Computed values

Calculations on GaB5N6 in P-62m (-1.6% biaxial strain in the (11-20) plane) with LDA yield a direction-averaged hole mass mh (harmonic mean) of 0.924 m_e. With r²SCAN, we obtain for B2AlSb3 in Imm2 an effective mass of electrons of 0.30 m_e. Calculations on the gallium aluminum oxide GaAlO3 in Cm, monoclinic (+1.5% uniaxial strain along [001]) with GGA-PBEsol yield an a of 11.97 angstrom, a unit-cell parameter b of 2.983 angstrom, a unit-cell edge length c of 5.808 angstrom, a mass density of 4.783 g cm⁻³, a ⟨dNN⟩ of 1.831 angstrom and a minimum first-shell coordination distance d_min of Ga of 1.823 angstrom. With MACE-MPA-0 (machine-learned potential), we obtain for the manganese aluminum carbide Mn3AlC in Pm-3m, cubic a cell volume per atom of 11.3 Å3/atom. Calculations on the magnesium zinc oxide Mg2ZnO3 in P-3m1, trigonal (-0.75% biaxial strain in the (0001) plane) with HSE06@PBE yield a calculated smallest direct gap of 5.149 eV. Calculations on Li3VO4 in Pmn21 (+0.8% uniaxial strain along [010]) with SevenNet-0 (machine-learned potential) yield a strain energy per atom of 0.160 meV atom⁻¹ and a tension-positive uniaxial stress of 0.579 GPa. Calculations on WCo in P-6m2 with GGA-PBEsol yield a net magnetization of 0.21 μB/atom. With GGA-PBEsol, we obtain for SnOS in P213 a calculated energy gap of 0.22 eV. Calculations on MnFe3Sb8O16 in C222 with r²SCAN yield a max. atomic spin moment ms of 4.520 μ_B. With PET-OMat-S+D3(BJ) (machine-learned potential), we obtain for the bismuth niobium chloride BiNbCl8 in C2/m, monoclinic a formation energy per atom of -1.32 eV per atom. With GGA-PBE, we obtain for SnCd3Se2Te2 in P4mm, tetragonal (+1.6% uniaxial strain along [110]) an average DOS within approximately ±0.2 eV of the Fermi level of 0.248 states/eV per atom. Calculations on t-ZrO2 (-1% biaxial strain in the (001) plane) with SevenNet-l3i5 (machine-learned potential) yield a strain energy per atom of 3.826 meV atom⁻¹ and an average in-plane normal stress (+ tensile, − compressive) of -5.234 GPa. With GGA-PBEsol, we obtain for AlB3P4 in P-43m, cubic (+1.5% uniaxial strain along [111]) a cell volume per atom of 13.8 Å3/atom. Calculations on the hafnium zirconium oxide HfZrO4 in P-4m2, tetragonal with r²SCAN (remark: without LO-TO splitting) yield an ω_max(Γ) of 660 cm-1. Calculations on 24R-ZnS (-1.5% biaxial strain in the (11-20) plane) with PET-OMat-S (machine-learned potential) yield a strain energy per atom of 3.779 meV atom⁻¹ and an average in-plane normal stress (+ tensile, − compressive) of -1.981 GPa. With r²SCAN, we obtain for zinc-blende InAs in F-43m (+2% uniaxial strain along [111], other dimensions held) a lowest ω_opt(Γ) (< 0 if imaginary) of 202.1 cm-1.